Calculated properties

Calculations on YbCrMnP2 (I-4m2) with DFT (r2SCAN) yield an unscreened Drude plasma frequency ħω_p of 2.02 eV, an energy of the lowest-lying plasmon of 18.09 eV, a solar absorptance of an opaque sample of 54 %, a visible light transmittance of a 10 nm film of 32 %, a hyperbolic spectral bandwidth Δ(ħω) of 0.00 eV and an average imaginary part of the interband relative permittivity (800–2500 nm) of 22.
Calculations on the titanium gallium phosphide Ti5Ga2P2 (Cmce) with DFT (r2SCAN) yield a mean Bader charge on titanium atoms of 1.23 e, a mean Bader charge on gallium atoms of -1.31 e and a mean Bader charge on phosphorus atoms of -1.77 e.
Calculations on Heusler LuNi2Sn (Fm-3m) with DFT (r2SCAN) yield a ΔH_f of -0.48 eV per atom.
With DFT (r2SCAN), we obtain for FrCuInF6 (Imma) an electron effective mass of 8.70 mₑ.
With DFT (r2SCAN), we obtain for the scandium iridium silicide ScIrSi2 (Pnma) a ΔH_f of -0.94 eV per atom.
With DFT (r2SCAN), we obtain for the calcium titanium oxide Ca2TiO4 (Fddd) a mean Bader charge on calcium atoms of 1.60 e, a mean Bader charge on titanium atoms of 2.18 e and a mean Bader charge on oxygen atoms of -1.35 e.
Calculations on VAg5S4Cl2 (Amm2) with DFT (r2SCAN) yield a density of states effective mass for electrons of 0.75 mₑ, a 300 K effective density of conduction-band states N_C of 1.6e+19 cm^-3, a spacing of the two lowest CBs of 0.21 eV, a hole effective mass m_h* of 0.71 mₑ, a m_dh* of 1.4 mₑ and a 300 K effective density of valence-band states N_V of 4.3e+19 cm^-3.
Calculations on In3Sb (Pmmm) with r2SCAN+rVV10 yield an In–Sb nearest-neighbor distance of 3.25 angstrom and a first-neighbor distance r(In–In) of 3.31 angstrom.
With DFT (r2SCAN), we obtain for the yttrium manganese palladium silicide Y2MnPd3Si4 (P-4m2) a mean Y Bader volume of 15.2 Å3, a mean Mn Bader volume of 13.1 Å3, a mean Pd Bader volume of 19.2 Å3 and a mean Si Bader volume of 17.2 Å3.
Calculations on SrBa3Si8O8N8 (P1) with r2SCAN shifted to the HSE06 gap yield an energy at which direct absorption first reaches 1 per micrometre of 6.19 eV, a calculated E_onset − E_g of 0.86 eV, an energy at which direct absorption first reaches 10 per micrometre of 7.05 eV, an α at 589 nm (direct transitions only) of 0.00 per μm and a maximum theoretical PV efficiency for a 0.5-micrometer-thick absorber (direct absorption only) of 0.0 %.
With DFT (r2SCAN), we obtain for the europium rhenium oxide Eu3ReO6 (P21/c) a Re–O nearest-neighbor distance of 1.98 angstrom and a Eu–O nearest-neighbor distance of 2.33 angstrom.
With r2SCAN shifted to the HSE06 gap, we obtain for the indium chromium selenide InCr5Se8 (C2/m) a refractive index at 589 nm at 18° to the c axis of 3.09, a refractive index along the b axis at 589 nm of 3.56 and a n(589 nm) at 33° from the a axis of 3.97.
Calculations on the lanthanum gold nitride La3Au2N (C2/c) with DFT (r2SCAN) yield a La–N nearest-neighbor distance of 2.29 angstrom and a La–Au nearest-neighbor distance of 3.08 angstrom.
With DFT (r2SCAN), we obtain for KLi2CrH6 (Pnnm) an electron effective mass of 3.10 mₑ.
With DFT (r2SCAN), we obtain for intermetallic Ti2Pd3In (P-3m1) a ħω_p of 2.21 eV, a root-mean-square Fermi velocity of 1.85 ×10⁵ m/s, a ρλ of 21.4 ×10⁻¹⁶ Ω m², a minimum plasma energy ħω_p of 2.03 eV, a plasma frequency along the direction where it is highest of 2.29 eV and a ρ_0λ along the best axis of 20.1 ×10⁻¹⁶ Ω m².
Calculations on the potassium neptunium tin chloride KNpSn2Cl8 (P-1) with r2SCAN+rVV10 yield a m_e* at 12° from [1−10] of 49 mₑ.